HSE run on (100) EuNiGe3 surface in No. 107, film thickness 8.6 Å finished: density of states N(E) averaged over approximately EF ± 0.2 eV = 0.352 states/eV per atom, spin polarisation near the Fermi level = 12.83 %, largest on-site spin moment = 6.931 Bohr magnetons
HISS run on SrPdAuSi2 in No. 119 finished: density of states N(E) averaged over approximately EF ± 0.2 eV = 0.340 states/eV per atom